DFT results

1. N4ZnZr6 in #63, interstitial B atom (B_i): DFT (r2SCAN) binding energy E_b of one inserted B atom -1.45 eV, ΔV_rel(B_i) 8.9 Å³, ΔM_tot of the cell on adding one B atom 0.00 μ_B
2. AlB4Cr3 in #47, (0 0 1) facet: DFT (r2SCAN) E_ads(H) from r2SCAN -0.466 eV
3. CTa12Te48 in #75, no spin: r2SCAN+rVV10 atomic volume 29.5 Å³/atom
4. HgIn4SeTe2 in #10, (2 0 -1) facet: r2SCAN+rVV10 (remark: perhaps lowered by a distortion) specific surface energy 0.46 J m-2
5. ordered Mg0.2Zn0.8O in #156: DFT (r2SCAN) electronic part of the relative permittivity at the r²SCAN level 3.95
6. Li5Ag4 in I4/mmm: DFT (r2SCAN) density 5.25 g cm⁻³, signed distance to the hull of all other phases (positive above) 12 meV atom⁻¹, atomisation energy per atom 2.30 eV/atom, total DOS at the Fermi energy 0.27 per eV per atom
7. Cd4Te2SeS in I-4: r2SCAN+rVV10 atomic volume 30.5 Å³/atom
8. Hf5Ga3 in P63/mcm, (21-31) surface: DFT (r2SCAN) specific surface energy 2.09 J m-2